Formula & Space group & Case & Theory & Vacuum work function [eV] \\
\hline
TaNbN2 & P-6m2 & (11-20) surface, 8.9 Å film & GGA-PBE & 4.03 \\
Nb2WMo2 & Fmm2 & (010) surface, 4.6 Å film & GGA-PBE & 4.47 \\